Within r2SCAN+rVV10, CuMg2AlTe4 [Pmn21] is found to have a density of 4.47 g/cm³, an energy above competing phases of 26 meV/atom and a cohesive energy of 3.36 eV/atom.
Within r2SCAN+rVV10, lithium niobate-type MgTiO3 is found to have a density of 3.94 g/cm³, an energy above competing phases of 21 meV/atom and a cohesive energy of 6.33 eV/atom. As measured, MgTiO3 (R-3) has a density of 4 g/cm³.